Calculated properties

formula  symmetry  functional  remark  result  experiment
Ca₃Cu₂Zn₂As₄  P3̄m1  DFT-r2SCAN  -  r2SCAN gap without the coupling 0.21 eV  -
Cs₂Ni₃Te₄  Fmmm  r²SCAN+rVV10  -  mean Bader charge (Cs) 0.75 e; mean Bader charge (Ni) 0.06 e; mean Bader charge (Te) -0.42 e  -
K2Y2US6  C2/m  r²SCAN+rVV10  -  theoretical band gap 0.97 eV  -
ScPuF6  Fm-3m  r²SCAN+U  -  energy of formation -4.15 eV per atom  -
Sc₄AlC₂Sb  P6̄m2  DFT-r2SCAN  -  states at Fermi level with spin-orbit coupling 0.27 per eV per atom  -
HfMnCo  Imma  DFT-r2SCAN  -  log moment slope with log volume 1.40; hydrostatic bulk modulus 135 GPa  -
Er₄I₅  C2/m  DFT-HSE06  4f levels left out  theoretical band gap 0.00 eV  -
Y₂Fe₂Co₁₅  R3̄m  DFT-r2SCAN  -  mean Bader charge (Y) 1.70 e; mean Bader charge (Fe) 0.27 e; mean Bader charge (Co) -0.26 e  -
La₂MgHf  P4/mmm  DFT-r2SCAN  -  permittivity at 633 nm (ε1) -15; permittivity at 633 nm (ε2) 22  -
Mg₂CuIn  Amm2  DFT-r2SCAN  -  permittivity at 633 nm (ε1) -22; permittivity at 633 nm (ε2) 25  -
B2 YbTl  -  DFT-r2SCAN  -  unscreened plasma energy of free electrons 5.09 eV; lowest plasmon 11.10 eV; plasmonic quality −ε1/ε2 at 633 nm 0.42; sunlight absorbed by an opaque piece 33 %; daylight through a 10 nm film 25 %; mean interband ε2 from 800 to 2500 nm 42  -
Gd3NbO7  Pc  r²SCAN shifted to the HSE06 gap  -  onset of direct absorption at 1 per μm 4.54 eV; theoretical onset above band gap 0.08 eV; onset of direct absorption at 10 per μm 5.34 eV; direct absorption at 589 nm 0.00 per μm; efficiency of an ideal solar cell 0.5 μm thick by direct absorption 0.0 %  -
C₁₀H₁₂IN₃O₆S  P2₁/m  r²SCAN+rVV10  -  hole mass (at 2° from c) 2.6 m_e; hole mass (along b) 3.9 m_e; hole mass (at 2° from the normal to the bc plane) 23 m_e  -
Y₅Rh₄Zn  P4/mmm  DFT-r2SCAN  -  mean Bader charge (Y) 1.59 e; mean Bader charge (Rh) -1.69 e; mean Bader charge (Zn) -1.21 e  -
TlBiNiCl₆  P312  r²SCAN+U+rVV10  -  net moment 0.00 μB per atom  -
Ca₂PdRuO₆  C2/m  DFT-r2SCAN  -  magnetisation 0.20 T; spin polarisation at Fermi level -90 %  -
La₂Pt₃  Fdd2  DFT-r2SCAN  -  permittivity at 633 nm (ε1) 2.7; permittivity at 633 nm (ε2) 20  -
PtGaO₂  R3̄m  DFT-r2SCAN  -  nearest neighbours (Ga–O) 1.96 Å; nearest neighbours (Pt–O) 2.03 Å  -
Zn2GeSiP4  I-4  r²SCAN shifted to the HSE06 gap  -  theoretical onset above band gap 0.77 eV; onset of direct absorption at 10 per μm 3.01 eV; direct absorption at 589 nm 0.016 per μm; efficiency of an ideal solar cell 0.5 μm thick by direct absorption 9.1 %  -
Cu₂ZnSnSe₃S  Cm  DFT-r2SCAN  -  bulk modulus 67 GPa  -
Ti₃MnRu₂Al₃  P6̄2m  DFT-r2SCAN  -  absorption of a small sphere in water (400 to 700 nm) 8.3 μm²/μm³; absorption of a small sphere in water (700 to 1350 nm) 3.5 μm²/μm³  -
Sc2Si3  Fdd2  DFT-r2SCAN  -  mean Bader basin volume (Sc) 11.2 Å³; mean Bader basin volume (Si) 20.1 Å³  -
Ba3Ag3In8  Immm  DFT-r2SCAN  -  plasma frequency 3.23 eV; rms Fermi velocity 5.38 ×10⁵ m/s; resistivity times mean free path 26.6 ×10⁻¹⁶ Ω m²; lowest plasma frequency 2.96 eV; highest plasma frequency 3.38 eV; resistivity times mean free path along best axis 24.2 ×10⁻¹⁶ Ω m²  -
ScMg2Zn  I4/mmm  DFT-r2SCAN  metallic, and in good metals electrons carry most of the heat  electronic thermal conductivity by Wiedemann Franz at 300 K (PBEsol) 44 W/(m K); bulk over shear modulus 1.51; longitudinal sound speed 5.64 km/s; transverse sound speed 3.34 km/s; mean sound speed 3.70 km/s; Debye temperature 405 K; minimum lattice thermal conductivity 0.92 W/(m K)  -
YTiO₃F  C2/m  r²SCAN shifted to the HSE06 gap  -  refractive index at long wavelengths 1.91; electronic permittivity 3.63; refractive index at 589 nm 1.95; birefringence at long wavelengths 0.044; birefringence at 589 nm 0.050; Abbe number 32  -
half-Heusler ScAuSn  F-43m  DFT-r2SCAN  -  electrons per atom (filled shells, Sc 3d) 1.8; band centre from the valence band top (filled shells, Sc 3d) -2.39 eV; electrons per atom (filled shells, Au 5d) 9.5; band centre from the valence band top (filled shells, Au 5d) -5.76 eV; electrons per atom (filled shells, Sn 5s) 1.5; band centre from the valence band top (filled shells, Sn 5s) -7.86 eV  -
wurtzite GeSi  P63mc  DFT-HSE06  -  theoretical band gap 0.97 eV  Si0.5Ge0.5 (alloy, amorphous): optical gap = 1.43 eV (film, hydrogenated a-Si,Ge:H, about 50 at.% Ge, magnetron sputtered, Tauc plot)
C22H30FeO4  P-1  r²SCAN+rVV10  -  energy above hull 149 meV/atom; cohesive energy 4.70 eV/atom; density 1.43 g/cm³  -
EuRhIn₂  Cmcm  DFT-r2SCAN  -  site moments (Eu) 6.73 μB; site moments (Rh) -0.10 μB  -
RbBaAg₂Te₄  I4mm  r²SCAN+rVV10  -  colour CIELAB (L*) 50; colour CIELAB (a*) 34; colour CIELAB (b*) 0.00; colour CIELAB (C*) 34  -
ScMgAgIn  F-43m  DFT-r2SCAN  -  nearest neighbours (Mg–Ag) 2.98 Å; nearest neighbours (Mg–In) 2.98 Å; nearest neighbours (Sc–Ag) 2.98 Å  -
C₉H₁₄O₆  P2₁  r²SCAN+rVV10  -  electrons per atom (filled shells, C 2p) 2.6; band centre from the valence band top (filled shells, C 2p) -5.07 eV; electrons per atom (filled shells, H 1s) 0.6; band centre from the valence band top (filled shells, H 1s) -5.39 eV; electrons per atom (filled shells, O 2p) 4.7; band centre from the valence band top (filled shells, O 2p) -3.80 eV  -